Task: estimate the r2SCAN ΔSCF result for antisite arsenic on the gallium sublattice next to the gallium vacancy in zincblende gallium arsenide [F-43m, No. 216] (charge -1, atom: As with 4 As at 2.49 to 2.51 Å, part of the defect) (remark: such values missed their lab check; one k-point can split like atoms by about 0.3 eV).
Answer: initial-state contribution to the As 3d core-level shift relative to the perfect crystal 1.78 eV